Simulation summary

Calculations on a two-dimensional structure of Pb5S2I6 (space group C2/m, no. 12) (3 layers thick) with HSE12s yield an electron band mass of 0.40 mₑ.
With HSE12s, we obtain for Hf2SnS6 (hafnium tin sulfide) (space group P-31m, no. 162) an electron band mass of 0.52 mₑ.
Calculations on Zn3Sn2SiO9 (space group C2) with mBJ yield an electron band mass of 0.47 mₑ.
Calculations on Po2SO3 (space group Pn-3m, no. 224) with LDA yield an electron band mass of 0.12 mₑ.
Calculations on ordered AuN2Te0.5Se0.5 (space group P1, no. 1) with HSE06+D3(BJ) yield an electron band mass of 0.74 mₑ.
With r²SCAN+D3(BJ), we obtain for Hf2ZrS2Se4 (space group C2/m) (remark: doubtful) an electron band mass of 0.53 mₑ.
With PBEsol, we obtain for Bi2Si2O7 (space group C2/m, no. 12) an electron band mass of 0.72 mₑ.
Calculations on NaK2Cs3P3H3 (space group R3, no. 146) with PBEsol yield an electron band mass of 0.32 mₑ.
Calculations on lithium orthoniobate (space group Pmn21, no. 31) with TASK yield an electron band mass of 4.53 mₑ.
With r2SCAN, we obtain for ordered Ba2Sn0.5Ge0.5O4 (space group Pm, no. 6) an electron band mass of 0.48 mₑ.
Calculations on Ag2YLaCa2Te6 (space group C2/m, no. 12) with PBEsol yield an electron band mass of 0.78 mₑ.
Calculations on SrMgSe2 (strontium magnesium selenide) (space group R-3m, no. 166) with PBEsol+D3 (remark: doubtful) yield an electron band mass of 0.16 mₑ.
With r2SCAN, we obtain for ordered Rb0.5K1.5TeBr4I2 (space group Pm, no. 6) an electron band mass of 0.58 mₑ.
Calculations on Al2Ga3P5 (space group Imm2) with r2SCAN (remark: doubtful) yield an electron band mass of 0.36 mₑ.
Calculations on a sheet of ScSe2 (space group P-1) (2 layers) with HISS+SOC (remark: doubtful) yield an electron band mass of 0.85 mₑ.
Calculations on Sr2MgBiP (strontium magnesium bismuth phosphide) (space group Cmc21, no. 36) with r2SCAN yield an electron band mass of 0.18 mₑ.
Calculations on Cs2CdAsH (space group P21/m) with r2SCAN yield an electron band mass of 0.39 mₑ.
Experiment gives SrTiO3 (Pm-3m) an electron mass of 1.3 m_e (density-of-states, degenerate n-type, Schottky barrier tunnelling). With HSE06, we obtain for strontium titanate (space group R3m, no. 160) an electron band mass of 0.69 mₑ.
Calculations on a sheet of AlCl3 (space group R-3) (1 layer) with r²SCAN+rVV10 yield an electron band mass of 1.28 mₑ.
Calculations on ordered Cd0.2Zn0.8S0.6Te0.4 (space group Imm2, no. 44) with r²SCAN+D3(BJ) yield an electron band mass of 0.15 mₑ.
Calculations on ordered Mg0.5Cd0.25Zn0.25O (space group Cmmm, no. 65) with PBEsol yield an electron band mass of 0.21 mₑ.
With BLYP, we obtain for ordered Li3PTe3.5Se0.5 (space group Pm, no. 6) an electron band mass of 0.78 mₑ.
With r2SCAN, we obtain for CsIBr2 (space group R-3m) an electron band mass of 0.88 mₑ.
With PBEsol+D3, we obtain for ordered In0.5Ga0.5S (space group C2/m, no. 12) an electron band mass of 0.17 mₑ.